compound & system & theory & remark & result \\
\hline
perovskite SrZrO3 with 2 interstitial H and 1 Sr vacancy in 8 formula units & lowest arrangement found, stress-free, space group Pm & r2SCAN+rVV10 & not checked against measurements & average Sr bond length 2.668 angstrom; shortest Sr–ligand distance 2.515 angstrom; ECN of Sr 8; maximum deviation of strontium from its ideal crystallographic position 0.33 angstrom; average Zr bond length 2.094 angstrom; shortest Zr–ligand distance 2.033 angstrom \\
(N, F) co-doped SrZrO$_{3}$ perovskite (1 N and 1 F on O sites per 8 f.u.) & minimum-energy configuration among those examined, symmetry P1, at zero applied stress & r2SCAN+rVV10 & not checked against measurements & average Sr bond length 2.673 angstrom; shortest Sr–ligand distance 2.481 angstrom; ECN of Sr 7.8; maximum deviation of strontium from its ideal crystallographic position 0.23 angstrom; average Zr bond length 2.098 angstrom; shortest Zr–ligand distance 1.979 angstrom \\
tetragonal (P42/nmc) ZrO2 with Sr on 6.25% of the cation sites and compensating vacancies on 3.12% of the O sites & clamped to the polar phase's (111) plane at -2% biaxial strain, in its own lowest orientation, one quasi-random Zr30Sr2O62 cell & r2SCAN+rVV10 & - & average bond length of Sr 2.453 angstrom; average bond length of O 2.156 angstrom \\